First-principles data

Q: What does r²SCAN give for the 193Ir Mössbauer spectrum of skutterudite Sn3Ir2S3 in R-3?
A: The ⟨δ⟩ relative to Ir metal is -0.76 mm/s.

Q: What does r²SCAN give for the 193Ir Mössbauer spectrum of Mn3Ir5 in Cmmm?
A: The ⟨δ⟩ relative to Ir metal is 0.59 mm/s.

Q: What does r²SCAN give for Ir-193 Moessbauer spectrometry of CrMn3Ir12 in #123?
A: The ⟨δ⟩ relative to Ir metal is 0.50 mm/s.

Q: What does r²SCAN give for Ir-193 Moessbauer spectrometry of Y2Rh3Ir3B4 in #10?
A: The ⟨δ⟩ relative to Ir metal is 0.23 mm/s.

Task: estimate the r²SCAN result for Ir-193 Moessbauer spectrometry of La6Ir3Au2 in #12.
Answer: ⟨δ⟩ relative to Ir metal 3.64 mm/s

Q: What does r²SCAN give for Ir-193 Moessbauer spectrometry of Sr2Ir4ZnSn3 in #115?
A: The ⟨δ⟩ relative to Ir metal is -0.13 mm/s.

Task: estimate the r²SCAN result for Ir-193 Moessbauer spectrometry of Sr11Ir4O24 in #88.
Answer: ⟨δ⟩ relative to Ir metal 1.39 mm/s

Task: estimate the r²SCAN result for the 193Ir Mössbauer spectrum of FeRu3Ir4 in C2/m.
Answer: ⟨δ⟩ relative to Ir metal 0.63 mm/s